DFT results

With r2SCAN+rVV10, we obtain for Zr<sub>2</sub>Mo<sub>2</sub>C<sub>3</sub>Si (P6<sub>3</sub>mc) (uniaxial strain ∥ [1-100]: +1.5%) a density of states N(E) averaged over approximately E<sub>F</sub> ± 0.4 eV of 0.360 states/eV per atom.
Calculations on Nb3WO8 (Cmmm) with GGA-PBEsol (remark: doubtful: the cell isn't fully relaxed) yield a density of states N(E) averaged over approximately E<sub>F</sub> ± 0.4 eV of 0.462 states/eV per atom.
Calculations on Nb<sub>2</sub>ZrN<sub>3</sub> (P2/m) with GGA-PBE yield a density of states N(E) averaged over approximately E<sub>F</sub> ± 0.4 eV of 0.427 states/eV per atom.
With GGA-PBE, we obtain for Sn<sub>2</sub>CSiO<sub>8</sub> (Cmmm) a density of states N(E) averaged over approximately E<sub>F</sub> ± 0.4 eV of 0.102 states/eV per atom.
Calculations on ZrTiH<sub>2</sub> (Pm) ((001) plane strained biaxially by -1.5%) with GGA-PBEsol yield a density of states N(E) averaged over approximately E<sub>F</sub> ± 0.4 eV of 0.627 states/eV per atom.
With r2SCAN meta-GGA, we obtain for TaMo2C3 (P-6m2) a density of states N(E) averaged over approximately E<sub>F</sub> ± 0.4 eV of 0.379 states/eV per atom.
With GGA-PBEsol, we obtain for Nb3AlC2 (P63/mmc) a density of states N(E) averaged over approximately E<sub>F</sub> ± 0.4 eV of 0.286 states/eV per atom.
Calculations on CoPtNi<sub>2</sub>Si<sub>4</sub> (Pm) ((010) plane strained biaxially by -2%) with GGA-PBE yield a density of states N(E) averaged over approximately E<sub>F</sub> ± 0.4 eV of 0.288 states/eV per atom, an energy relative to the unstrained structure of 5.359 meV per atom and an average in-plane stress (tensile positive) of -3.444 GPa.
With WC, we obtain for FePt<sub>3</sub>Co<sub>2</sub> (Pmmm) (remark: doubtful: the average over energy may be far from the value at the Fermi level itself, and can even change the other way) a density of states N(E) averaged over approximately E<sub>F</sub> ± 0.4 eV of 1.071 states/eV per atom and a DOS spin polarization near E<sub>F</sub> of -57.98 %.
Calculations on Ag<sub>9</sub>In<sub>2</sub>Sn (P-3m1) with RPBE yield a density of states N(E) averaged over approximately E<sub>F</sub> ± 0.4 eV of 0.298 states/eV per atom.
With LDA+SOC, we obtain for AuAg<sub>2</sub>CuIn<sub>12</sub> (Pmm2) (under 2 GPa) a density of states N(E) averaged over approximately E<sub>F</sub> ± 0.4 eV of 0.346 states/eV per atom.
Calculations on TaMo<sub>3</sub>S<sub>5</sub>Te<sub>3</sub> (Pm) with r2SCAN+D3(BJ) yield a density of states N(E) averaged over approximately E<sub>F</sub> ± 0.4 eV of 0.291 states/eV per atom.